* CaGeO$_{3}$ (calcium metagermanate) [C2/c], (001) slab, 8.0 Å film: MS0 calculated electronic band gap 2.54 eV
* Br2 F1 Y1, two-dimensional structure: HSE12s EA 3.30 eV
* Ag4Cu, (0001) film, about 11 Å thick ({111} on the underlying cubic axes), with Au for the outermost Ag: HISS (remark: doubtful) E$_{vac}$ − E$_{F}$ 5.06 eV
* Si6 V2 W1 (001) [C222], 19.1 Å film: HISS mean density of states in a window of roughly ±0.2 eV centred on E$_{F}$ 0.340 states/eV per atom
* Si2 Ta1 Zr3 [Fmm2], V$_{\mathrm{Si}}^{0}$ defect, 36-atom cell: r2SCAN+D3(BJ)-ATM mean density of states in a window of roughly ±0.4 eV centred on E$_{F}$ 0.495 states/eV per atom
* Co6 Ru1 [R$\bar{3}$]: GGA-PBEsol lowest zone-centre optic mode frequency (negative when imaginary) 159.3 cm^-1
* ordered Zr$_{0.8}$Ti$_{0.2}$N [R$\bar{3}$m], Hf$_{\mathrm{Zr}}$ defect (site 2 of 2), 8.33% Hf: r²SCAN a-axis length 3.199 angstrom, lattice parameter c 39.07 angstrom, average bond length at the dopant site (6 nearest neighbors) 2.232 angstrom, per-atom volume change ΔV/V$_{0}$ -0.299 %
* Al1 Ga2 Mg3, slab cut parallel to the (010) plane, about 7 Å thick ({001} on the underlying tetragonal axes), with Ag for the outermost Mg: HSE12+SOC mean density of states in a window of roughly ±0.2 eV centred on E$_{F}$ 0.361 states/eV per atom
* ZrMo3S8 [Imm2], P substituting for S (site 2 of 4), 1 in 16: rVV10 mean density of states in a window of roughly ±0.4 eV centred on E$_{F}$ 0.374 states/eV per atom
* Bi3 S6 Sc1 [R$\bar{3}$], As$_{\mathrm{S}}$ defect (site 2 of 2), 1 in 24: r2SCAN+D3(BJ) total magnetization of the cell 1 μ_B, largest local spin magnetic moment μ$_{spin}$ 0.414 μ_B
* In1 K1 Te2 (100) [I4/mcm], 8.6 Å film: r²SCAN ionization energy 5.70 eV
* Al2 Ti3 W3 (10$\bar{1}$0) [R32], 8.2 Å film: HSEsol calculated electronic band gap 0.00 eV